According to r2SCAN, Ho₂HgO₄ [C2/m, monoclinic] has an rms atomic displacement of holmium per Cartesian direction at 0 K of 0.030 Å, an rms atomic displacement of mercury per Cartesian direction at 0 K of 0.033 Å and an rms atomic displacement of oxygen per Cartesian direction at 0 K of 0.055 Å.
At the r2SCAN level, AuRhO₂ [P6₃/mmc, hexagonal] (absolute temperature 300 K) shows a phonon frequency below which 50% of the heat is carried for a grain size of 100 nm of 156 cm-1 and a phonon frequency below which 90% of the heat is carried for a grain size of 100 nm of 264 cm-1.
According to r2SCAN+rVV10, Rb2CuTaS4 [Fddd] has an rms atomic displacement of rubidium per Cartesian direction at 0 K of 0.056 Å, an rms atomic displacement of copper per Cartesian direction at 0 K of 0.053 Å, an rms atomic displacement of tantalum per Cartesian direction at 0 K of 0.035 Å and an rms atomic displacement of sulfur per Cartesian direction at 0 K of 0.059 Å.
According to r2SCAN, pyrochlore In₂Si₂O₇ (absolute temperature 300 K) has a κ_lat of 4.1 W/mK, a lattice contribution to thermal conductivity in the isotopically pure limit of 4.1 W/mK, a κL at 100 nm grain size of 3.4 W/mK, a lattice thermal diffusivity (D_lat) of 1.4 mm²/s, a volumetric heat capacity at constant volume of 2.93 MJ/(m³ K) and a heat-capacity-weighted mean anharmonic linewidth relative to frequency (%) of 3.5.